r2SCAN meta-GGA predicts that a (100)-oriented surface of tetragonal CuGaIrZn in I4̄m2, #119 (9.5 Å film) has a work function φ of 4.53 eV.

GGA-PBEsol gives a (100)-oriented surface of monoclinic Ni₇Zn₃ in C2/m, #12 (12.4 Å film) a work function φ of 4.62 eV.

DFT-LDA predicts that the (11-20) surface of RuCo3 in P-6m2 (7.7 Å film) has a work function φ of 4.77 eV.

r2SCAN meta-GGA gives a (100)-oriented film of NiO₂Rb₃ (about 9 Å thick, with K for the outermost Rb) a work function φ of 1.98 eV.

GGA-PBEsol predicts that the (100) surface of BaAu3Ge in I4mm (7.1 Å film) has a work function φ of 3.63 eV.

GGA-PBEsol predicts that the (010) surface of Ta11Nb in Cmmm (20.9 Å film) has a work function φ of 4.86 eV.

r2SCAN meta-GGA gives a (112̄0)-oriented surface of rhombohedral CoNiPd₂ in R3m, #160 (6.6 Å film) a work function φ of 4.46 eV.

PBEsol+SOC predicts that a (100)-oriented surface of tetragonal Co₂PdSi₂ in P4/mbm, #127 (6.6 Å film) has a work function φ of 4.90 eV.

GGA-PBEsol predicts that a (100)-oriented surface of tetragonal Fe₃GaNi₄ in I4/mmm, #139 (8.8 Å film) has a work function φ of 4.73 eV.

HSE06 hybrid DFT predicts that the (100) surface of MgPd8 in I4/mmm (16.5 Å film) has a work function φ of 4.66 eV.

HSE06 hybrid DFT gives the (110) surface of TaCoAl2 in P4/mmm (8.0 Å film) (remark: doubtful) a work function φ of 4.45 eV.

GGA-PBEsol gives a (010)-oriented surface of monoclinic CrLaOSe₂ in C2/m, #12 (5.8 Å film) a work function φ of 3.67 eV.

GGA-PBEsol predicts that the (110) surface of TiRuFeAl in F-43m (4.2 Å film) has a work function φ of 4.49 eV.

SCAN+rVV10 predicts that a (0001)-oriented surface of trigonal Au₆Bi₂Ge in P3̄m1, #164 (17.4 Å film) has a work function φ of 4.89 eV.

GGA-PBEsol gives a (110)-oriented surface of tetragonal AgCu₃ in P4/mmm, #123 (11.4 Å film) a work function φ of 4.49 eV.

GGA-PBEsol predicts that a (110)-oriented surface of tetragonal CuMg₃Rh₂ in P4/mmm, #123 (8.9 Å film) has a work function φ of 4.17 eV.

r2SCAN+rVV10 predicts that Cl(S) (next to 1 Sn and 2 Ti) in a sheet of Hf₂S₁₀SnTi₂ (1 in 30) has a work function φ of 5.63 eV.

HSE06 hybrid DFT predicts that a (111)-oriented surface of cubic Ga₃Mg in Pm3̄m, #221 (9.5 Å film) has a work function φ of 3.87 eV.

GGA-PBEsol gives the (100) surface of Ta5Mo4 in I4/mmm (9.6 Å film) a work function φ of 4.14 eV.

HSE12 gives a (0001)-oriented surface of hexagonal Al₂Pt₃ in P6₃/mmc, #194 (13.0 Å film) (remark: doubtful) a work function φ of 4.83 eV.

HSE12s gives the (100) surface of SrZn2Ge2 in P4/nmm (4.3 Å film) a work function φ of 3.78 eV.

EV93 predicts that the (001) surface of PtGeTe in P213 (6.3 Å film) has a work function φ of 3.88 eV.

r2SCAN meta-GGA gives the (11-20) surface of Ba2IrNiZn6 in R-3m (9.9 Å film) a work function φ of 3.25 eV.

r2SCAN meta-GGA gives the (100) surface of SrTaIr2Al in I-4m2 (6.3 Å film) a work function φ of 3.84 eV.